Calculated properties

Within r2SCAN, the (010) surface of Ca6AgGa5 (No. 65) (7.7 Å thick layer) is found to have a vacuum work function of 3.49 eV.